DFT results

monoclinic Y<sub>3</sub>PS<sub>2</sub> (space group C2/m, No. 12) was studied in PET-MAD-S 1.6 (machine-learned potential), where its cell volume per atom equals 21.8 Å³/atom.
Within MS0, tetragonal Ti<sub>2</sub>Pt<sub>2</sub>AlSb (space group I-42d, No. 122) is found to have a cell volume per atom of 18.6 Å³/atom.
Within DFT (PBEsol), monoclinic Sc<sub>5</sub>Al<sub>3</sub>Ir<sub>4</sub>Co<sub>2</sub>Ni<sub>2</sub> (space group Pm, No. 6) is found to have a cell volume per atom of 14.5 Å³/atom.
rhombohedral La<sub>2</sub>Y<sub>2</sub>Zn<sub>3</sub>Ga (space group R3m, No. 160) was studied in DFT (r2SCAN), where its cell volume per atom equals 24.8 Å³/atom.
Within PET-OMat-S+D3(BJ) (machine-learned potential), trigonal BaFeO<sub>6</sub>I (space group P312, No. 149) (remark: not the ground state) is found to have a cell volume per atom of 15.4 Å³/atom.
Within SevenNet-0 (machine-learned potential), tetragonal Zr<sub>2</sub>MoGe<sub>2</sub> (space group P4/mbm, No. 127) is found to have a cell volume per atom of 18.1 Å³/atom.
Within DFT (PBEsol), monoclinic Hg<sub>3</sub>Te<sub>2</sub>S (space group C2, No. 5) is found to have a cell volume per atom of 28.0 Å³/atom.
TaMo2C2 (space group P4/mbm) was studied in TM, where its cell volume per atom equals 11.3 Å³/atom.
Ba3SrPd2Ag6Ga8 (space group Fmm2) was studied in hybrid DFT (HSE06), where its cell volume per atom equals 23.1 Å³/atom.
Within DFT (PBEsol), orthorhombic Cu<sub>5</sub>Sn (space group Cmmm, No. 65) is found to have a cell volume per atom of 13.0 Å³/atom.
monoclinic Pd<sub>5</sub>Se (space group C2/m, No. 12) was studied in DFT (PBEsol), where its cell volume per atom equals 14.9 Å³/atom.
orthorhombic Ta<sub>3</sub>Mo (space group Pmma, No. 51) was studied in DFT (r2SCAN), where its cell volume per atom equals 17.3 Å³/atom.